An O atom (bonded to 2 In and 2 Ga; to 2 In, 1 Ga and 1 Zn without the defect; 3.61 Å from the defect) at interstitial H (charge -1; as H on metal; nearest metals Zn at 1.7 Å, In at 1.8 Å, Zn at 2.9 Å, Ga at 3.2 Å and In at 3.4 Å) in a-InGaZnO$_4$ model prepared by cooling at 270 K/ps was studied in LAK on r²SCAN geometries (remark: such values missed their lab check; a learned potential made the glass; usually not the lowest form at this charge; includes a lasting rearrangement of the glass), where its electric quadrupole coupling constant C_Q of the O-17 nucleus equals 1.46 MHz.

The reaction O-H* + WCl5 → O-WCl4* + HCl at a full inhibitor layer of acetic acid (bound by AcOH + OH* → C2H3O2* + H2O; 5.4 per nm²), less one molecule per cell, on amorphous Al2O3 with 7.2 OH per nm² (1.11 nm² cell) was studied in r²SCAN+rVV10 (remark: not checked against measurements; one patch of a glass that a learned potential made; the reference layer relaxed to a lower form; the slab has a lower form), where its ΔE, separated reactants → separated products equals -0.26 eV.

the reaction Sc(Me-amd)* + H* → Sc* + HMe-amd* on Sc/Si-terminated ScSi(010) (axes c < a < b) (HMe-amd: N,N'-dimethylacetamidine, Me-amd: N,N'-dimethylacetamidinate) was studied in harmonic transition-state theory on r²SCAN+rVV10//rev-vdW-DF2 (remark: the same calculation in rev-vdW-DF2 missed its lab check on barriers; the program warned about an electronic state), where its common logarithm of the rate constant of the forward reaction in s⁻¹ per site, at 200 °C and unit coverages equals -17.1, its common logarithm of the rate constant of the forward reaction in s⁻¹ per site, at 300 °C and unit coverages equals -11.6, its common logarithm of the rate constant of the forward reaction in s⁻¹ per site, at 400 °C and unit coverages equals -7.8 and its log10 of the reverse rate coefficient in s⁻¹ per surface site at 300 °C, for unit coverages of the reacting species equals 11.1.

Within DFT-HSE06, the (H$_{i}$–C$_{i}$) defect complex in silicon-I (total magnetization (μB): 1 for q = 0, 0 for q = -1) (remark: such values missed their lab check) is found to have a PL FWHM (0 K, hole capture, initial charge -1) of 0.14 eV.

a rearranged OH-bearing amorphous Ta$_2$O$_5$ surface at an adsorbed HF coverage of 1.6 nm⁻² (surface unit cell of 1.27 nm²) was studied in r²SCAN+rVV10 (remark: one patch of a glass that a learned potential made), where its mean QTAIM (Bader) atomic charge in the starting surface, surface Ta subsequently bonded to 1 added F equals 3.03 e, its mean atoms-in-molecules (AIM) Bader charge after the modification for surface Ta having 1 added F in its coordination shell equals 3.11 e, its avg. Ta-O back bond length, surface before modification, intact bonds, surface Ta with 1 added F equals 1.971 Å and its post-modification average Ta–O back-bond distance (unbroken bonds) at surface Ta sites with 1 added F equals 1.991 Å.

Within PBE0-D3(BJ)//ωB97X-D3(BJ), the gas-phase ligand exchange TiI4 + Al(N(CH3)2)3 → Ti(N(CH3)2)I3 + Al(N(CH3)2)2I (remark: not checked against measurements) is found to have an enthalpy of reaction at 298 K of -51.8 kJ mol⁻¹.

Within rev-vdW-DF2, SiO* on Mo(111) is found to have a ΔZPVE on adsorption of 0.04 eV, a net Bader charge of the adsorbate of -0.84 e, an adsorption-induced work function change at a coverage of one adsorbate per 1.2 nm² of 0.29 eV and a maximum harmonic vibrational wavenumber of the adsorbate of 699 cm⁻¹.

the MnP-type NiSi(010) / Si-terminated fluorite NiSi2(111) junction (written bottom/top, 4:9 surface unit cells matched, mismatch strain up to 1.7%, each crystal twisted by 13° from the previous one (close-packed rows)) was studied in LAK + Landauer transport (remark: the same calculation in r2SCAN missed its lab check on sharp joins of pure metals; an idealized interface), where its ASR (area-specific resistance) equals 3.61 fΩ m², its average electron reflection probability R from the lower NiSi side equals 66.9 %, its R̄ for electrons incident from the upper NiSi$_2$ equals 65.8 % and its Landauer conductance per unit cross-sectional area equals 0.1837 ×10¹⁵ S/m².